trirutile Cr2WO6: theory against experiment

### Density
| source | value | notes |
|---|---|---|
| DFT-r2SCAN | 6.85 g/cm³ | calculated |
| r²SCANh | 6.88 g/cm³ | calculated |
| DFT-HSE06 | 6.87 g/cm³ | calculated |
| r²SCAN+rVV10 | 6.9 g/cm³ | calculated |
| DFT-PBE | 6.73 g/cm³ | calculated |
| r²SCAN+U+rVV10 | 6.86 g/cm³ | calculated |
| r²SCAN+U | 6.81 g/cm³ | calculated |
| experiment | 6680 kg/m³, or 6.68 g/cm³ | - |